Computed values

Q: What does r²SCAN give for K2FeRuO6 (R-3m)?
A: The density of states within about 0.4 eV of the Fermi level is 0.410 states/eV per atom, the spin polarisation near the Fermi level is 7.62 % and the largest spin moment on one atom is 3.503 μB.

Task: estimate the PBEsol result for Ga3ZnY3Ge2 (P31m).
Answer: density of states within about 0.4 eV of the Fermi level 0.381 states/eV per atom

Q: What does PBEsol give for Va_Si^× in RhV5Si2 (P-4m2) (supercell of 32 atoms)?
A: The density of states within about 0.4 eV of the Fermi level is 0.750 states/eV per atom.

Q: What does rVV10 give for Ta5Ru (P4/mmm)?
A: The density of states within about 0.4 eV of the Fermi level is 0.769 states/eV per atom.

Task: estimate the r²SCAN result for NbVMo2B4 (Amm2).
Answer: density of states within about 0.4 eV of the Fermi level 0.402 states/eV per atom

Q: What does SOGGA11 give for Vac_Zn^× in Zn3Mo (Pm-3m) (supercell of 32 atoms)?
A: The density of states within about 0.4 eV of the Fermi level is 0.309 states/eV per atom.

Q: What does PBEsol give for Si substituting for As in Sc4AsTe3 (Cmmm) (1 in 4)?
A: The density of states within about 0.4 eV of the Fermi level is 0.531 states/eV per atom.

Q: What does r²SCAN give for Co6Ru (R-3m)?
A: The density of states within about 0.4 eV of the Fermi level is 0.828 states/eV per atom, the spin polarisation near the Fermi level is -44.02 % and the largest spin moment on one atom is 1.999 μB.

Q: What does PBEsol give for Al_Fe in PtFe3 (Pm-3n) (1 out of 24)?
A: The density of states within about 0.4 eV of the Fermi level is 0.868 states/eV per atom, the spin polarisation near the Fermi level is -43.57 %, the net spin moment of the cell is 63.81 μB and the largest spin moment on one atom is 2.699 μB.

Task: estimate the PBEsol result for a neutral O vacancy (next to 2 Cr and 1 Mn) in MnCr2WO8 (Cmmm) (24-atom cell) (remark: not the ground state).
Answer: density of states within about 0.4 eV of the Fermi level 0.424 states/eV per atom, spin polarisation near the Fermi level 46.69 %, net spin moment of the cell 18.01 μB and largest spin moment on one atom 3.168 μB

Q: What does r²SCAN give for In5S8 (I-4m2)?
A: The density of states within about 0.4 eV of the Fermi level is 0.714 states/eV per atom.

Q: What does PBEsol+SOC give for Sn3Pb (I-42d)?
A: The density of states within about 0.4 eV of the Fermi level is 0.506 states/eV per atom and the energy of mixing from Sn and Pb in the I41/amd structure is 16.84 meV/atom.